* Li2TcN3 in Cmc21: an independent-particle absorption spectrum (r2SCAN, shifted to HSE06's gap) birefringence at a wavelength of 589 nm 0.207, index of refraction n for 589 nm light 2.87, calculated absorption onset offset E_onset − E_g 0.26 eV
* Li2ZnGeS4 in Pmn21: an independent-particle absorption spectrum (r2SCAN, shifted to HSE06's gap) birefringence at a wavelength of 589 nm 0.038, index of refraction n for 589 nm light 2.24, calculated absorption onset offset E_onset − E_g 0.12 eV